Computed values

- interstitial H near the interface of amorphous ZrO2 on amorphous Al2O3, 4.2 Å into the amorphous ZrO2 from interface 2, bonded to 1 O at charge +1, bonded to 2 Zr at charge -2: HSE06 (remark: one site in one model; shallow levels aren't counted) energetically favored charge state with the Fermi level at the top of the valence band of amorphous ZrO<sub>2</sub> 1 e, equilibrium charge state at E<sub>F</sub> = E<sub>C</sub> in a-ZrO<sub>2</sub> -2 e